{"compound": "a-SiO2 in the dried state (surface concentration of free OH: 1.4/nm²) with Si sites that are strained and exposed", "system": "reaction PH3 → PH2* + H* (opening one of the surface's Si-O bonds), 1.45 nm² periodic slab model", "method": "HSE06-D3(BJ)//r2SCAN+rVV10", "remark": "not checked against measurements; one patch of a glass that a learned potential made; the slab has a lower form", "annealed-surface reaction energy, separated reactants to adsorbed products [eV]": -0.76}
{"compound": "one In atom on free-standing monolayer h-BN with a divacancy", "system": "where it lands, in a periodic sheet of 70 atoms", "method": "HSE06+rVV10 on r2SCAN+rVV10 geometries", "HOMO energy relative to the vacuum level on the atom's side [eV]": -5.03, "E_LUMO vs. vacuum level on the side with the atom [eV]": -3.35}